With DFT (r2SCAN), we obtain for rhombohedral V2Cr2C3 [R-3m] a ΔH_f of -0.31 eV atom⁻¹. With r2SCAN+rVV10, we obtain for LaCu3O2(CO3) [C2/m] a ΔH_f of -1.63 eV atom⁻¹. With DFT (r2SCAN), we obtain for rhombohedral CeY2Fe9 [R-3m] a ΔH_f of 0.04 eV atom⁻¹. With r2SCAN+rVV10, we obtain for Cu4Bi2O [C2/m] a ΔH_f of -0.12 eV atom⁻¹. Calculations on Bi2VTe5 [P-3m1] with r2SCAN+rVV10 yield a ΔH_f of -0.28 eV atom⁻¹. Calculations on orthorhombic SrMg4O5 [Pmmn] with DFT (r2SCAN) yield a ΔH_f of -2.90 eV atom⁻¹. Calculations on orthorhombic In2Sn3Si2 [Cmcm] with DFT (r2SCAN) yield a ΔH_f of 0.12 eV atom⁻¹. Calculations on triclinic Ag2MnCl5 [P1] with hybrid DFT (HSE06) yield a ΔH_f of -0.90 eV atom⁻¹.